wz-GaN:Ca,Sn with 16.7% Ca and 16.7% Sn as percentages of all cation sites (no applied stress, one SQS realization with cell contents Ga32Ca8Sn8N48) was studied in r²SCAN (remark: not checked against measurements), where its squared thickness-mode coupling factor k_t² equals 3.7 %.
Within rev-vdW-DF2, Si-terminated NbSi2(10-12) with one Nb atom 1.2 Å below the surface replaced by Cu (remark: this method missed its lab check on pure metals) is found to have a substitution energy of Cu for Nb relative to bulk Cu and bulk Nb of 1.71 eV and an E_seg (vs. equivalent site 4.1 Å deep, negative when this site is preferred) of -1.61 eV.
P21/c ZrO2 with 6.25% of the cations replaced by Sc, charge-balanced by O vacancies at 1.56% site concentration (no applied stress, one SQS realization with cell contents Zr30Sc2O63) was studied in DFT-LDA (remark: not checked against measurements), where its energy referenced to the polar Pca21 structure equals -39.4 meV per formula unit.
Within LAK on r2SCAN geometries, an O atom (bonded to 2 In and 2 Ga; 3.09 Å from the defect) at an O vacancy holding one H (charge +1; as H on metal; the missing O was bonded to 3 In and 1 Zn; nearest metals In at 2.1 Å, In at 2.3 Å, In at 2.4 Å, Zn at 2.4 Å and Zn at 3.0 Å) in amorphous InGaZnO4 (remark: such values missed their lab check; a learned potential made the glass; the sign means little, as η is near 1) is found to have a ¹⁷O NMR quadrupolar coupling parameter C_Q of 1.71 MHz.